Computed values

compound; case; method; remark; result
amorphous HfO₂ with 6.7 OH per 100 Å² of surface; "reaction [C7H5O2]* + Hf(NMe2)4 → NMe2* + [C7H5O2]Hf(NMe2)3* (Hf(NMe2)4 = tetrakis(dimethylamido)hafnium) at a full inhibitor layer of benzoic acid (bound by PhCOOH + OH* → C7H5O2* + H2O; 5.0 per nm²), lateral cell area 1.19 nm², under 10 Pa of gas"; transition-state theory on r2SCAN+rVV10; "not checked against measurements; from a constrained structure, not a true saddle; one patch of a glass that a learned potential made; with estimated vibrations"; "log10(ν / s⁻¹) of the reaction out of the adsorbed state at 250 °C 7.5; log k (base 10, k in s⁻¹) for the surface reaction from the adsorbed state at 250 °C -55.2"
clean (0001) surface of ruthenium; "reaction [C8H20NSi]* + Ru(EtCp)2 → EtCp* + [C8H20NSi]Ru(EtCp)* (Ru(EtCp)2 = bis(ethylcyclopentadienyl)ruthenium) at a full inhibitor layer of (tert-butyl)(dimethylamino)dimethylsilane (bound by SiMe2(tBu)(NMe2) → SiC8H20N* + ½ H2; 1.9 per nm²), lateral cell area 1.57 nm², under 10 Pa of gas"; transition-state theory on r2SCAN+rVV10; "not checked against measurements; from a constrained structure, not a true saddle; with estimated vibrations"; "log10(ν / s⁻¹) of the reaction out of the adsorbed state at 250 °C 12.8; log k (base 10, k in s⁻¹) for the surface reaction from the adsorbed state at 250 °C -41.9"
bare Cu(111); "reaction [CH3O3S]* + Ru(tmm)(CO)3 → [CH3O3S]Ru(tmm)(CO)2* + CO (Ru(tmm)(CO)3 = tricarbonyl(trimethylenemethane)ruthenium) at a full inhibitor layer of methanesulfonic acid (bound by MeSO3H → CH3SO3* + ½ H2; 5.4 per nm²), less one molecule per cell,, 1.48 nm² cell, gas at 10 Pa"; transition-state theory on r2SCAN+rVV10; "not checked against measurements; the reference layer relaxed to a lower form; with estimated vibrations"; "log10(ν / s⁻¹) of the reaction out of the adsorbed state at 250 °C 12.6; log k (base 10, k in s⁻¹) for the surface reaction from the adsorbed state at 250 °C -4.5; Arrhenius-form activation energy for release of the gaseous product from the surface at 250 °C 0.27 eV; log10(A_des / s⁻¹) for the gaseous product at 250 °C 14.5"
0.50 ML O/W(110) in the (2×1) phase (3-fold hollow sites); reaction MoO2Cl2 → MoOCl2* + O*, lateral cell area 1.13 nm², under 10 Pa of gas; transition-state theory on r2SCAN+rVV10; "this method missed its lab check on sticking probabilities; a bond of the adsorbed molecule is much longer than in the gas; a higher saddle may lie on the way; a structure isn't fully relaxed; the path was followed in a higher electronic state; with estimated vibrations"; "log10(ν / s⁻¹) of the reaction out of the adsorbed state at 250 °C 13.2; log k (base 10, k in s⁻¹) for the surface reaction from the adsorbed state at 250 °C 10.7"